SiC (polytype 3C, space group F-43m, dopant N, Si-site dopant occupancy 6.25%, concentration 3.0×10²¹ cm⁻³), ordered neutral dopants, r2SCAN lattice parameters of the pristine host, site symmetry 3m, spin-orbit coupling neglected / HSE06 on r2SCAN geometries (remark: not checked against measurements; the valence band edge is ill-defined) / calculated mean energy of the minority-spin in-gap impurity band above the valence band maximum 0.34 eV / calculated E_min − E_V for the minority-spin impurity band in the band gap 0.05 eV / calculated in-gap impurity band (IB) upper edge for minority spin (VBM = 0) 0.82 eV / band filling of the minority-spin impurity states in the gap 100 % / N character of the minority-spin in-gap impurity band 27 % / contribution of the atoms neighboring N to the minority-spin in-gap impurity band 27 %